Cs2BrI (space group P4/mmm) (-1% (001) biaxial strain) was studied in DFT-PBE, where its lowest Γ-point phonon frequency excluding acoustic modes (imaginary reported as negative) equals 31.59 cm⁻¹ and its average high-frequency dielectric constant equals 3.120. Sc2CS (space group R3m) was studied in DFT-PBEsol, where its lowest Γ-point phonon frequency excluding acoustic modes (imaginary reported as negative) equals 25.63 cm⁻¹. Within DFT-PBEsol, 4H-SiC (space group P63mc) (-2% uniaxial strain along [0001]) is found to have a lowest Γ-point phonon frequency excluding acoustic modes (imaginary reported as negative) of 188.6 cm⁻¹ and an average high-frequency dielectric constant of 7.114. Experimentally, unstrained SiC (4H, P63mc) has an electronic permittivity of 6.78 (along c). An isolated sheet of Ga2TeSe (uniaxial strain of +2% in the sheet plane, transverse to the shortest primitive vector, no Poisson relaxation) was studied in DFT-PBEsol, where its lowest Γ-point phonon frequency excluding acoustic modes (imaginary reported as negative) equals 47.47 cm⁻¹.